4H-silicon carbide (P6_3mc), copper atom occupying a silicon lattice site (CuSi), 4H polytype, hexagonal (h) Si site, neutral, 3 unpaired electrons, averaged over directions / HSE06 (partly with r2SCAN force constants) + T-matrix and Boltzmann transport (remark: the same calculation in r2SCAN missed its lab check; leaves out scattering by the defect's spin or reorientation; rough, as it's largely extrapolated to long waves; from a small supercell, whose images affect the defect strongly) / lattice part of the thermal conductivity at 300 K with 1 × 10²¹ defects per cm³: 85.8 W m⁻¹ K⁻¹